SG4 run on La2NiAgZn(001) surface (space group P2_1/m), 13.8 Å slab finished: calculated VBM–CBM gap = 0.00 eV
HISS run on YCo2Zn(11-20) surface (space group R3m), 6.0 Å slab finished: calculated VBM–CBM gap = 0.00 eV
WC run on Hf2ZrIrAu2Al3(010) surface (space group Amm2), 11.6 Å slab finished: calculated VBM–CBM gap = 0.00 eV
HSE run on perovskite YScO3(001) surface, 10.8 Å slab finished: calculated VBM–CBM gap = 4.86 eV; vs observed: YScO3 (phase not stated): band gap = 5.8 eV (film, co-sputtered on Ge)